TiO2(001) (anatase, hydroxylated, terminal OH at 4.7 nm⁻²), I atom (in HI2OTi; bonded to Ti; accepting an H bond from O; one of 2 alike) of the adsorbed product of the step O-TiI3* + H2O → O-TiI2(OH)* + HI (earlier: TiI4 binds at O-H and loses I as HI), adsorbate coverage of 0.78 per nm² | r²SCAN on r²SCAN+rVV10 geometries (remark: the real surface's full reconstruction is left out; the product may have lower forms) | I Bader charge (ground state): -0.50 e | I Bader charge (core-hole state, incl. hole charge): 0.13 e | increase in the adsorbate's Bader electron population with the core hole (an overestimate of the charge transfer): 0.27
Ru(0001) surface with a 1/4 ML p(2×2) oxygen adlayer in hcp hollow sites, I atom (bonded to Si) of intact adsorbed SiI4, adsorbate coverage of 0.99 per nm² | r²SCAN on r²SCAN+rVV10 geometries (remark: at best metastable, as a reacted form is lower) | I Bader charge (ground state): -0.39 e
bare (010) face of beta-Ga2O3, I atom (bonded to Ga of the surface) of reacted SiH2I2 (split into SiH2 (on O) and 2 × I (on Ga)), adsorbate coverage of 0.73 per nm² | r²SCAN on r²SCAN+rVV10 geometries (remark: the surface is metastable, as it has a lower form; other products may be lower) | I Bader charge (ground state): -0.43 e | I Bader charge (core-hole state, incl. hole charge): 0.20 e | increase in the adsorbate's Bader electron population with the core hole (an overestimate of the charge transfer): 0.36